First-principles data

We ran rev-vdW-DF2 on HfTiSSe2Te (space group Pm) and found that its volume is 24 A^3/atom. When the (10-10) facet of Sc3RhGa3Si2 (space group P-62m, no. 189) (22.6 Å film) is calculated with r²SCAN, the work function φ is 3.6 eV.